Simulation summary

compound  space group  method  result
Ti4Al3Si  P4/mmm  r²SCAN  formation energy -0.5 eV per atom
barium monotelluride (BaTe)  P63/mmc  r²SCAN+rVV10  shear modulus 17 GPa; Young's modulus 43 GPa